{"formula": "a-SiO2 at a surface coverage of 4.1 OH/nm²", "case": "reaction O-H* + O-Ta(OEt)4* → (O)2Ta(OEt)3* + EtOH (later ligand exchange; following O-H* + Ta(OEt)5 → O-Ta(OEt)4* + EtOH; the grafted Ta is bonded to one O and one OH of the surface), in-plane supercell area of 1.45 nm²", "xc": "HSE06-D3(BJ)//r2SCAN+rVV10", "remark": "r2SCAN+rVV10 missed its lab check on barriers; one patch of a glass that a learned potential made", "activation barrier [eV]": 0.36, "reverse barrier (from the adsorbed products) [eV]": 0.59, "overall barrier (largest rise from any state to a later one, desorption included) [eV]": 0.89}